First-principles data

With RPBE ΔSCF on r2SCAN+rVV10 geometries, we obtain for a surface Rh atom (bonded to 9 Rh, and to S of the adsorbate; 0.1 Å above the adsorbate-free surface's top heavy atom; one of 2 alike) beside intact adsorbed SF4 on clean (111) surface of rhodium (θ = 1.01 nm⁻²) (remark: its lab check passed, but had no case like this) a Rh 3d5/2 core-level binding energy (CLBE, Fermi-level reference, aligned to one measured peak) of 306.93 eV and a ΔE$_{B}$(Rh 3d5/2) relative to the substrate line of -0.29 eV.